Sr2GdCu2GaO7 (Ima2) was studied in DFT (r2SCAN), where its T_ord (mean field) equals 371 K, its paramagnetic Curie temperature θp equals -13 K and its bandwidth of spin-wave excitations equals 429 meV. Within DFT (r2SCAN), Y2(CN2)NI (Cmmm) is found to have a c-axis hole mass mh,c of 0.69 m0, a m*h,a of 3.3 m0 and a hole effective mass along [010] of 4.2 m0. Within DFT (r2SCAN), HfTi4Fe5 (P4/mmm) is found to have an ε″ (interband, 0.5 eV) of 21, an ε″ (interband, 0.75 eV) of 21, an ε″ (interband, 1 eV) of 19, an ε″ (interband, 1.25 eV) of 18, an ε″ (interband, 1.5 eV) of 21 and an ε″ (interband, 2 eV) of 37. Rb2InPuCl6 (P2_1/c) was studied in r2SCAN+rVV10, where its energy above the convex hull equals 56 meV/atom, its cohesive energy equals 3.71 eV per atom, its density ρ equals 3.76 g/cc and its formation energy with SOC equals -2.107 eV per atom. Within r2SCAN+U, Rb2FeCl2F2 (C2/m) is found to have a hole effective mass along [010] of 10 m0. ThSe2I2 (C2/m) was studied in r2SCAN+rVV10, where its bulk modulus K equals 14 GPa. CsMgCl3·6H2O (C2/c) was studied in DFT (r2SCAN), where its linear pressure coefficient of Eg equals 157 meV/GPa, its calculated volume deformation potential of the band gap aV equals -2.84 eV, its calculated hydrostatic deformation potential of the lowest direct gap (dE/d ln V) equals -2.84 eV and its bulk modulus equals 18.1 GPa. La2ScMg (P4/mmm) was studied in DFT (r2SCAN), where its unscreened free-carrier plasma energy ħω_p equals 3.53 eV, its lowest bulk plasmon energy equals 10.59 eV, its plasmonic FOM (−Re ε/Im ε) at 633 nm equals 0.52, its solar energy absorption of an opaque layer equals 37 %, its T_vis of a 10 nm film equals 27 % and its width of the hyperbolic region equals 0.00 eV.